First-principles data

We ran r²SCAN on Mg3Cd3S5Se (P3m1) and found that its crystallographic density Dx is 3.654 g/cc, its average nearest-neighbor distance is 2.497 Å, its a-axis lattice constant is 4.112 Å, its unit-cell edge length c is 20.16 Å and its average of the 4 shortest interatomic distances from the Mg site is 2.500 Å.
We ran SevenNet-l3i5 (machine-learned potential) on NiLiO6Br (P312) and found that its bulk modulus B0 is 59 GPa.